Relaxed structures from a DFT study of Cr on Si's site at the perfect screw dislocation in Si (Fd-3m)

They can include metastable forms and reference structures, such as a clean host or a free molecule. Learned potentials proposed many of the starting structures, and made any amorphous part.

The defect in the dipole's cell (CrSi575, net moment 2 μB), relaxed in r2SCAN:
576
Lattice="20.3435 -18.8596 1.9249 19.8426 18.8596 -1.9245 0 0 15.3992" pbc="T T T"
Si 28.894 9.822 -0.961
Si 13.285 8.966 -0.685
Si 26.658 9.085 -0.742
Si 24.439 5.947 -0.554
Si 13.281 6.611 -0.622
Si 15.504 9.773 -0.55
Si 24.412 13.011 -0.577
Si 17.766 5.877 -0.46
Si 19.985 6.684 -0.452
Si 19.975 9.04 -0.494
Si 22.197 9.844 -0.538
Si 15.503 12.131 -0.517
Si 22.189 12.203 -0.485
Si 17.721 12.934 -0.444
Si 17.796 3.523 -0.319
Si 17.699 15.289 -0.313
Si 19.91 16.105 -0.292
Si 15.74 0.366 -0.024
Si 22.336 0.421 -0.039
Si 39.055 0.386 0.009
Si 19.846 18.457 -0.045
Si 13.575 -0.45 0.052
Si 5.594 0.441 0.081
Si 28.743 0.549 0.237
Si 24.638 -3.499 0.415
Si 13.508 -2.809 0.362
Si 5.486 2.785 0.359
Si 34.523 3.474 0.385
Si 32.304 2.653 0.505
Si 11.322 -3.698 0.644
Si 26.835 -2.648 0.603
Si 7.718 3.508 0.61
Si 11.31 -6.017 0.718
Si 7.711 5.882 0.708
Si 30.032 6.693 0.835
Si 29.144 -9.036 0.926
Si 29.143 -6.672 0.85
Si 30.032 9.047 0.916
Si 9.058 -6.68 1.04
Si 9.926 9.014 0.978
Si 9.926 6.651 1.055
Si 31.356 -5.897 1.192
Si 27.765 3.737 1.22
Si 27.784 6.045 1.153
Si 12.161 9.762 1.196
Si 25.548 9.851 1.234
Si 31.346 -3.52 1.287
Si 14.411 5.846 1.349
Si 25.546 12.216 1.298
Si 6.764 -2.663 1.378
Si 12.206 2.679 1.353
Si 25.611 2.808 1.441
Si 16.634 6.647 1.44
Si 23.33 6.701 1.396
Si 16.626 9.003 1.391
Si 23.322 9.061 1.369
Si 18.847 9.807 1.431
Si 14.378 12.914 1.396
Si 4.544 -3.486 1.499
Si 33.578 -2.799 1.534
Si 14.428 3.488 1.494
Si 21.109 5.902 1.478
Si 18.838 12.163 1.475
Si 21.056 12.968 1.463
Si 10.287 -0.548 1.605
Si 18.923 2.737 1.638
Si 21.137 3.545 1.61
Si 21.027 15.322 1.604
Si 33.459 -0.455 1.812
Si 23.466 -0.35 1.927
Si 2.194 0.416 1.907
Si 12.407 0.355 1.886
Si 19.001 0.387 1.908
Cr 25.754 0.409 1.945
Si 35.687 0.36 1.911
Si 16.792 -0.428 1.957
Si 6.675 -0.338 2.028
Si 19.155 -16.122 2.179
Si 21.366 -15.306 2.202
Si 21.301 -3.529 2.225
Si 16.839 -2.78 2.19
Si 21.346 -12.951 2.334
Si 19.095 -6.695 2.343
Si 14.626 -3.583 2.292
Si 23.519 -2.704 2.283
Si 35.65 2.704 2.261
Si 4.36 3.574 2.286
Si 16.882 -12.217 2.371
Si 23.565 -12.149 2.411
Si 16.877 -9.858 2.424
Si 23.565 -9.792 2.445
Si 19.1 -9.053 2.384
Si 14.638 -5.937 2.421
Si 21.316 -5.887 2.359
Si 14.658 -13.022 2.459
Si 25.788 -6.632 2.526
Si 10.156 -2.772 2.512
Si 31.142 3.477 2.546
Si 12.422 -9.079 2.62
Si 25.785 -8.987 2.586
Si 12.423 -6.733 2.629
Si 28.039 -3.509 2.615
Si 28.026 -5.875 2.716
Si 8.814 2.868 2.658
Si 31.148 5.846 2.687
Si 28.698 0.568 2.754
Si 8.71 0.562 2.933
Si 28.894 9.831 2.896
Si 7.936 -5.865 3.033
Si 11.06 5.849 3.048
Si 32.506 -6.747 3.114
Si 28.887 2.869 3.06
Si 26.666 6.716 3.143
Si 26.663 9.074 3.138
Si 7.947 -3.496 3.154
Si 30.24 -2.771 3.234
Si 11.062 3.483 3.185
Si 13.284 6.636 3.233
Si 13.277 8.998 3.171
Si 24.453 5.902 3.307
Si 15.504 9.782 3.3
Si 22.194 9.837 3.307
Si 15.496 12.138 3.333
Si 24.409 13 3.262
Si 34.709 -3.59 3.45
Si 24.479 3.53 3.405
Si 17.759 5.87 3.387
Si 19.98 6.676 3.392
Si 19.972 9.033 3.353
Si 22.188 12.195 3.36
Si 17.715 12.942 3.408
Si 3.393 -2.717 3.482
Si 15.568 2.7 3.476
Si 17.785 3.513 3.523
Si 17.69 15.298 3.541
Si 36.921 -2.784 3.552
Si 22.258 2.755 3.551
Si 19.902 16.108 3.563
Si 3.239 -0.377 3.821
Si 36.866 -0.431 3.782
Si 15.611 0.358 3.83
Si 22.322 0.403 3.81
Si 32.448 0.357 3.846
Si 39.075 0.384 3.834
Si 19.827 18.458 3.829
Si 13.385 -0.457 3.932
Si 26.804 -0.529 3.897
Si 20.121 -0.402 3.857
Si 5.405 0.436 3.9
Si 22.492 -16.094 4.101
Si 18.027 -15.346 4.137
Si 17.957 -3.567 4.13
Si 20.169 -2.752 4.112
Si 30.304 -0.538 4.116
Si 13.493 -2.801 4.21
Si 5.472 2.795 4.212
Si 34.511 3.486 4.246
Si 18.004 -12.989 4.275
Si 24.687 -12.933 4.338
Si 20.225 -12.182 4.268
Si 20.219 -9.824 4.311
Si 15.758 -6.725 4.333
Si 22.438 -6.665 4.308
Si 17.976 -5.923 4.261
Si 24.65 -3.505 4.268
Si 13.536 -12.243 4.431
Si 15.758 -9.083 4.364
Si 22.442 -9.023 4.356
Si 24.662 -5.865 4.413
Si 32.287 2.683 4.383
Si 26.91 -12.153 4.511
Si 13.539 -9.888 4.498
Si 26.911 -9.798 4.527
Si 11.261 -3.524 4.459
Si 26.91 -2.794 4.478
Si 7.658 3.684 4.498
Si 11.268 -5.898 4.554
Si 7.67 6.003 4.575
Si 29.148 -6.693 4.71
Si 30.018 6.65 4.68
Si 29.141 -9.05 4.775
Si 9.931 9.022 4.833
Si 30.02 9.014 4.759
Si 9.052 -6.665 4.9
Si 9.924 6.664 4.901
Si 31.399 -6.021 5.026
Si 27.803 5.88 5.022
Si 31.412 -3.7 5.098
Si 27.808 3.503 5.116
Si 12.159 9.776 5.074
Si 25.532 9.873 5.081
Si 6.772 -2.695 5.198
Si 12.216 2.65 5.23
Si 14.41 5.833 5.196
Si 23.323 6.696 5.235
Si 16.627 9.001 5.239
Si 23.317 9.057 5.212
Si 25.531 12.227 5.151
Si 4.55 -3.502 5.337
Si 14.436 3.471 5.347
Si 21.102 5.902 5.324
Si 16.633 6.642 5.289
Si 18.849 9.806 5.278
Si 18.842 12.164 5.321
Si 14.381 12.915 5.256
Si 21.062 12.972 5.309
Si 33.594 -2.811 5.38
Si 25.582 2.767 5.355
Si 21.127 3.547 5.449
Si 21.037 15.329 5.449
Si 8.691 0.532 5.455
Si 18.914 2.736 5.48
Si 33.632 -0.451 5.677
Si 6.571 -0.372 5.733
Si 18.978 0.385 5.727
Si 25.665 0.427 5.696
Si 16.786 -0.433 5.758
Si 23.444 -0.385 5.769
Si 2.192 0.414 5.805
Si 35.806 0.361 5.759
Si 12.303 0.325 5.878
Si 19.161 -16.125 6.023
Si 21.373 -15.316 6.047
Si 16.828 -2.783 6.029
Si 14.618 -3.593 6.136
Si 21.291 -3.534 6.071
Si 23.508 -2.725 6.129
Si 35.668 2.701 6.101
Si 4.356 3.572 6.142
Si 21.351 -12.96 6.182
Si 16.88 -12.213 6.224
Si 19.098 -9.052 6.236
Si 19.092 -6.696 6.196
Si 21.312 -5.89 6.209
Si 14.658 -13.016 6.32
Si 23.57 -12.16 6.261
Si 16.877 -9.856 6.276
Si 23.563 -9.805 6.296
Si 14.633 -5.948 6.261
Si 12.407 -9.089 6.441
Si 25.791 -9.029 6.433
Si 12.409 -6.732 6.431
Si 25.785 -6.67 6.377
Si 8.823 2.754 6.365
Si 31.118 3.482 6.428
Si 28.038 -3.575 6.49
Si 10.165 -2.881 6.505
Si 31.133 5.852 6.547
Si 28.02 -5.923 6.589
Si 30.334 -0.583 6.653
Si 28.891 9.815 6.739
Si 10.269 -0.576 6.782
Si 7.918 -5.861 6.892
Si 30.27 -2.892 6.949
Si 11.043 5.846 6.893
Si 26.652 6.723 6.946
Si 32.503 -6.728 7.013
Si 7.917 -3.496 7.032
Si 11.031 3.478 7.009
Si 13.284 8.966 7.016
Si 26.656 9.073 6.959
Si 28.91 2.756 7.066
Si 13.281 6.61 7.078
Si 15.504 9.774 7.15
Si 24.412 13.011 7.122
Si 17.766 5.877 7.237
Si 24.439 5.919 7.152
Si 19.985 6.682 7.242
Si 19.975 9.039 7.203
Si 22.197 9.842 7.154
Si 15.502 12.132 7.183
Si 22.189 12.202 7.21
Si 34.706 -3.591 7.306
Si 3.413 -2.719 7.324
Si 15.584 2.707 7.333
Si 24.45 3.562 7.273
Si 17.72 12.935 7.256
Si 36.915 -2.782 7.413
Si 22.237 2.763 7.395
Si 17.795 3.523 7.376
Si 17.698 15.29 7.387
Si 19.909 16.106 7.407
Si 32.375 0.319 7.557
Si 22.277 0.41 7.639
Si 13.572 -0.451 7.749
Si 3.369 -0.376 7.679
Si 20.074 -0.405 7.689
Si 26.658 -0.382 7.728
Si 36.859 -0.432 7.674
Si 15.737 0.365 7.67
Si 39.051 0.386 7.705
Si 19.844 18.458 7.651
Si 5.594 0.441 7.781
Si 22.486 -16.092 7.962
Si 18.036 -15.34 7.981
Si 17.944 -3.565 7.977
Si 20.155 -2.755 7.957
Si 28.773 0.535 7.985
Si 18.01 -12.986 8.122
Si 20.229 -12.181 8.114
Si 17.966 -5.921 8.11
Si 24.643 -3.512 8.113
Si 13.506 -2.81 8.06
Si 5.486 2.785 8.06
Si 34.52 3.469 8.084
Si 24.688 -12.933 8.199
Si 20.222 -9.825 8.159
Si 15.751 -9.082 8.215
Si 22.443 -9.023 8.204
Si 15.746 -6.725 8.185
Si 22.436 -6.667 8.157
Si 32.301 2.646 8.204
Si 13.523 -12.23 8.284
Si 13.523 -9.865 8.346
Si 24.659 -5.87 8.256
Si 11.321 -3.701 8.343
Si 26.864 -2.707 8.272
Si 7.718 3.507 8.312
Si 26.904 -12.135 8.412
Si 26.909 -9.786 8.408
Si 11.308 -6.02 8.417
Si 7.711 5.881 8.41
Si 30.014 6.672 8.539
Si 29.148 -9.055 8.638
Si 29.153 -6.699 8.573
Si 30.022 9.031 8.616
Si 9.056 -6.686 8.74
Si 9.928 9.01 8.69
Si 9.927 6.647 8.761
Si 31.362 -5.907 8.895
Si 27.748 3.686 8.932
Si 27.762 6.006 8.859
Si 12.163 9.76 8.9
Si 25.547 9.852 8.931
Si 31.359 -3.531 8.993
Si 14.412 5.846 9.049
Si 25.546 12.216 8.996
Si 6.763 -2.664 9.078
Si 12.207 2.678 9.053
Si 16.635 6.646 9.138
Si 23.323 6.709 9.087
Si 16.627 9.003 9.09
Si 23.319 9.066 9.063
Si 18.848 9.807 9.129
Si 14.38 12.913 9.098
Si 4.544 -3.486 9.198
Si 33.586 -2.803 9.236
Si 25.563 2.794 9.208
Si 14.429 3.487 9.194
Si 21.104 5.905 9.176
Si 18.838 12.163 9.174
Si 21.056 12.969 9.159
Si 10.289 -0.548 9.305
Si 18.915 2.737 9.336
Si 21.126 3.548 9.307
Si 21.027 15.323 9.303
Si 33.465 -0.457 9.504
Si 25.485 0.437 9.539
Si 23.326 -0.385 9.621
Si 2.192 0.417 9.605
Si 12.41 0.354 9.585
Si 18.981 0.387 9.606
Si 35.691 0.36 9.606
Si 16.778 -0.43 9.656
Si 6.676 -0.339 9.728
Si 19.154 -16.121 9.877
Si 21.366 -15.306 9.901
Si 21.277 -3.541 9.917
Si 16.833 -2.783 9.889
Si 21.346 -12.951 10.033
Si 19.088 -6.701 10.042
Si 14.621 -3.588 9.992
Si 23.487 -2.725 9.968
Si 35.652 2.704 9.96
Si 4.36 3.575 9.986
Si 16.879 -12.221 10.071
Si 23.565 -12.149 10.111
Si 16.874 -9.862 10.123
Si 23.565 -9.792 10.146
Si 19.096 -9.057 10.083
Si 14.633 -5.943 10.121
Si 21.306 -5.895 10.056
Si 14.655 -13.026 10.159
Si 25.79 -6.631 10.228
Si 10.157 -2.772 10.211
Si 31.152 3.483 10.247
Si 12.414 -9.089 10.319
Si 25.785 -8.986 10.287
Si 12.418 -6.74 10.329
Si 28.038 -3.499 10.314
Si 28.027 -5.868 10.421
Si 8.815 2.867 10.358
Si 31.152 5.849 10.387
Si 28.801 0.564 10.502
Si 8.711 0.561 10.633
Si 28.894 9.832 10.595
Si 7.936 -5.865 10.732
Si 32.508 -6.749 10.819
Si 28.904 2.871 10.772
Si 11.062 5.846 10.751
Si 26.661 6.723 10.843
Si 26.663 9.079 10.836
Si 7.948 -3.496 10.853
Si 30.248 -2.772 10.934
Si 11.064 3.48 10.887
Si 13.286 6.635 10.935
Si 13.279 8.997 10.873
Si 24.437 5.941 11.011
Si 15.506 9.781 11.001
Si 22.191 9.842 11.002
Si 15.497 12.138 11.034
Si 24.409 13.002 10.96
Si 24.449 3.588 11.126
Si 17.759 5.87 11.087
Si 19.979 6.678 11.092
Si 19.971 9.035 11.052
Si 22.187 12.199 11.058
Si 17.716 12.941 11.108
Si 34.71 -3.591 11.155
Si 3.393 -2.717 11.181
Si 15.568 2.699 11.177
Si 17.784 3.514 11.226
Si 17.691 15.298 11.242
Si 36.922 -2.784 11.254
Si 22.242 2.771 11.254
Si 19.903 16.108 11.263
Si 26.766 -0.344 11.386
Si 3.238 -0.376 11.52
Si 36.868 -0.431 11.481
Si 15.613 0.358 11.536
Si 22.277 0.42 11.527
Si 39.076 0.385 11.533
Si 19.826 18.458 11.529
Si 13.386 -0.457 11.635
Si 20.093 -0.401 11.559
Si 5.405 0.437 11.599
Si 32.494 0.358 11.553
Si 22.492 -16.093 11.8
Si 18.028 -15.345 11.836
Si 17.953 -3.568 11.831
Si 20.163 -2.752 11.812
Si 30.376 -0.546 11.833
Si 13.495 -2.801 11.911
Si 5.472 2.795 11.911
Si 34.518 3.49 11.946
Si 18.006 -12.988 11.975
Si 24.687 -12.931 12.039
Si 20.226 -12.179 11.968
Si 20.221 -9.822 12.011
Si 15.756 -6.725 12.033
Si 22.439 -6.657 12.006
Si 17.974 -5.923 11.961
Si 24.635 -3.485 11.955
Si 13.539 -12.241 12.13
Si 15.758 -9.082 12.064
Si 22.443 -9.017 12.055
Si 24.661 -5.848 12.106
Si 26.851 -2.658 12.085
Si 32.296 2.684 12.082
Si 26.911 -12.15 12.212
Si 13.539 -9.887 12.198
Si 26.911 -9.795 12.228
Si 11.262 -3.524 12.159
Si 7.658 3.684 12.197
Si 11.268 -5.898 12.254
Si 7.671 6.003 12.274
Si 29.142 -6.674 12.417
Si 30.021 6.658 12.378
Si 29.137 -9.037 12.481
Si 9.93 9.025 12.531
Si 30.022 9.021 12.459
Si 9.052 -6.664 12.599
Si 9.923 6.666 12.6
Si 31.397 -6.018 12.729
Si 27.805 5.896 12.719
Si 31.403 -3.698 12.806
Si 27.809 3.524 12.811
Si 12.159 9.778 12.774
Si 25.532 9.88 12.779
Si 25.532 12.232 12.849
Si 6.773 -2.695 12.897
Si 12.217 2.648 12.931
Si 14.412 5.833 12.897
Si 23.313 6.723 12.938
Si 16.628 9.001 12.939
Si 23.312 9.077 12.914
Si 4.551 -3.501 13.035
Si 25.575 2.808 13.047
Si 14.437 3.47 13.048
Si 21.1 5.91 13.027
Si 16.634 6.641 12.99
Si 18.851 9.806 12.979
Si 18.843 12.164 13.021
Si 14.38 12.916 12.956
Si 21.064 12.971 13.01
Si 33.59 -2.81 13.084
Si 21.039 15.328 13.149
Si 8.691 0.532 13.154
Si 18.913 2.739 13.184
Si 21.124 3.554 13.16
Si 25.653 0.463 13.287
Si 33.657 -0.451 13.388
Si 6.571 -0.371 13.432
Si 18.984 0.388 13.443
Si 16.791 -0.43 13.466
Si 23.446 -0.368 13.452
Si 2.192 0.415 13.505
Si 35.823 0.362 13.466
Si 12.305 0.324 13.58
Si 19.163 -16.124 13.723
Si 21.375 -15.314 13.747
Si 16.833 -2.781 13.733
Si 14.621 -3.59 13.838
Si 21.292 -3.526 13.772
Si 23.507 -2.709 13.825
Si 35.672 2.703 13.802
Si 4.356 3.573 13.841
Si 21.353 -12.957 13.881
Si 16.883 -12.21 13.924
Si 19.101 -9.048 13.936
Si 19.095 -6.691 13.896
Si 21.315 -5.883 13.908
Si 14.662 -13.012 14.019
Si 23.572 -12.153 13.961
Si 16.879 -9.852 13.975
Si 23.566 -9.796 13.995
Si 14.635 -5.945 13.962
Si 12.41 -9.085 14.141
Si 25.793 -9.013 14.13
Si 12.412 -6.728 14.131
Si 25.787 -6.649 14.07
Si 8.823 2.754 14.063
Si 31.126 3.488 14.124
Si 27.988 -3.463 14.154
Si 10.166 -2.88 14.205
Si 31.139 5.859 14.245
Si 28.003 -5.845 14.27
Si 30.359 -0.567 14.354
Si 10.269 -0.576 14.483
Si 7.919 -5.858 14.591
Si 30.248 -2.871 14.645
Si 11.043 5.845 14.59
Si 26.657 6.739 14.644
Si 32.501 -6.725 14.714
Si 7.918 -3.494 14.732
Si 11.031 3.477 14.707
Si 28.914 2.782 14.759
Si 34.704 -3.59 15.008
Si 3.414 -2.719 15.023
Si 15.585 2.708 15.035
Si 24.454 3.599 14.965
Si 36.915 -2.782 15.113
Si 22.253 2.77 15.097
Si 26.634 -0.328 15.292
Si 32.392 0.329 15.261
Si 3.369 -0.376 15.378
Si 20.116 -0.393 15.398
Si 36.864 -0.433 15.382
Si 22.487 -16.091 15.661
Si 18.039 -15.338 15.681
Si 17.957 -3.557 15.68
Si 20.172 -2.744 15.664
Si 18.013 -12.983 15.822
Si 20.231 -12.178 15.814
Si 17.972 -5.915 15.81
Si 24.689 -12.93 15.897
Si 20.224 -9.822 15.858
Si 15.755 -9.077 15.915
Si 22.445 -9.017 15.904
Si 15.752 -6.719 15.885
Si 22.439 -6.66 15.857
Si 13.528 -12.225 15.982
Si 13.527 -9.86 16.046
Si 24.662 -5.859 15.954
Si 26.905 -12.13 16.109
Si 26.908 -9.78 16.104
